titanium trialuminide in I4/mmm, No. 139, unsupported Ø 0.86 nm nanowire with [110] axial orientation, made, D022 structure, 20 atoms per repeat, as Al15Ti5
functional: PBEsol on rescaled r²SCAN geometries
remark: this method missed its lab check on elements' work functions
work function: 4.02 eV

In-Zn-O in the amorphous phase (In:Zn at. ratio 5:1), O atom (bonded to 3 In; 3.97 Å from the defect) at interstitial H (charge +1; as a hydroxyl; nearest metals Zn at 2.4 Å, In at 2.6 Å, In at 2.7 Å, In at 3.0 Å and In at 3.1 Å)
functional: HSE06 on r²SCAN geometries
remark: such values missed their lab check; a learned potential made the glass
quadrupole coupling C_Q of ¹⁷O: -5.24 MHz

A-type lanthanum oxide, substitutional Sr impurity at the La site adjacent to a substitutional F impurity at the O site, charge +1, spin 1/2, on the O site with 6 La at a mean 2.73 Å, about C1 symmetry, nucleus: O with 5 La at 2.79 to 2.83 Å, 1 Sr at 2.83 Å and 6 O at 2.98 to 3.19 Å, with the most spin
functional: DFT-HSE06
remark: a lower, rearranged state exists
net p spin on the atom (in its PAW sphere): 0.674 electrons

amorphous In-Ga oxide (In:Ga = 1:2), O atom (bonded to 1 In and 2 Ga; 2.32 Å from the defect) at an O vacancy with one H 3.6 Å away (charge -1; as H on metal; the missing O was bonded to 1 In and 2 Ga; the metals nearest to the vacant site are In at 1.5 Å, Ga at 1.7 Å, In at 2.5 Å, Ga at 3.0 Å and Ga at 3.3 Å)
functional: LAK on r²SCAN geometries
remark: such values missed their lab check; a learned potential made the glass; metals trap two of the electrons, and in HSE06 such forms are almost never as stable as charge +1
quadrupole coupling C_Q of ¹⁷O: 3.52 MHz

an O vacancy in amorphous InGaZnO4 (cooled at 3 K/ps), mean over sites
functional: HSE06 (relaxed in HSE06) + transition-state theory with r²SCAN prefactors
remark: a learned potential made the glass; not checked against measurements
log10 of the lowest-barrier hop's rate per second (charge +2, the vacancy moves, at 100 °C): 2.9
log10 of the lowest-barrier hop's rate per second (charge +2, the vacancy moves, at 250 °C): 5.9

one Se atom on free-standing graphene with a divacancy rebuilt as three pentagons and three heptagons
functional: transition-state theory on HSE06-D3(BJ) on r²SCAN+rVV10 geometries
remark: not checked against measurements; bonds of the sheet break open; the atom probably desorbs more easily than it passes; rough, by a factor of ten or more; no tunnelling
log10 of the rate of crossing the barrier through the sheet in s⁻¹ (from where it lands, 25 °C): -65.8
log10 of the rate of crossing the barrier through the sheet in s⁻¹ (from where it lands, 400 °C): -22.8

the reaction cyclo[CCH(O)CH2CH2CHCHCH2CH2]* + O* → cyclo[CCH(O)CH2CH2CCHCH2CH2]* + OH* on Ir(100)
functional: harmonic transition-state theory on RPBE//rev-vdW-DF2
log10 of the forward rate constant in s⁻¹ (200 °C, per site at unit coverages): 0.2
log10 of the forward rate constant in s⁻¹ (300 °C, per site at unit coverages): 2.5
log10 of the forward rate constant in s⁻¹ (400 °C, per site at unit coverages): 4.1
log10 of the backward rate constant in s⁻¹ (300 °C, per site at unit coverages): -2.5

Ta2AlC in P63/mmc, Ir migration by the interstitial mechanism
functional: PBEsol on r²SCAN geometries
remark: not checked against measurements
migration barrier (within the (001) plane): 0.50 eV
upper bound on the migration barrier (in all three dimensions): 10.01 eV
solution energy at the highest saddle (against bulk Ir): 1.11 eV

adsorbate-free In₂O₃(111) in the bixbyite structure, F atom (in F5Mo; bonded to Mo; one of 2 alike) of reacted MoF6 (split into F5MoO (with O from the slab, on In) and F (on In)), coverage 0.56 per nm²
functional: PBEsol ΔSCF on r²SCAN+rVV10 geometries
remark: its lab check passed, but had no case like this; other products may be lower; less sure, as electrons probably drifted into a level that the hole pulls down
core-level F 1s binding energy (from the vacuum level of the adsorbate-free surface, calibrated to one measured line): 691.04 eV

bond scission in Mo(NH₂)(PF₃)₄* to give Mo(NH₂)(PF₃)₃* and PF₃* on a β-Mo₂N(001) slab terminated by Mo and N atoms
functional: harmonic transition-state theory on rev-vdW-DF2
remark: this method missed its lab check on barriers; only an estimate, as no saddle converged
log10 of the forward rate constant in s⁻¹ (200 °C): 12.1
log10 of the forward rate constant in s⁻¹ (300 °C): 12.2
log10 of the forward rate constant in s⁻¹ (400 °C): 12.3
log10 of the backward rate constant in s⁻¹ (300 °C, per site at unit coverages): 3.1

amorphous Si4O5N2, reaction Si-N + HCl → Si-Cl + H-N of one molecule with one Si-N bond, at one 1.84 Å bond picked for a low product, with the attacked Si bonded to 3 O and 1 N, and the leaving N to 3 Si at angles of 110° and 142° to the bond
functional: r²SCAN+rVV10
remark: this method missed its lab check on reaction energies; a learned potential made the glass
free energy of reaction (each gas at 1 bar, 25 °C): -1.02 eV
free energy of reaction (each gas at 1 bar, 400 °C): -0.41 eV
free energy of reaction (each gas at 1 bar, 900 °C): 0.38 eV

single W adatom on the Mo_0.75Sb_0.25 top layer of Mo(110)
functional: r²SCAN+rVV10
remark: this method missed its lab check on metal adatoms; a lower site may have been missed; the added element's arrangement is assumed; one such structure, met by chance
adsorption energy from the free atom, once it has entered or rearranged the surface: -8.800 eV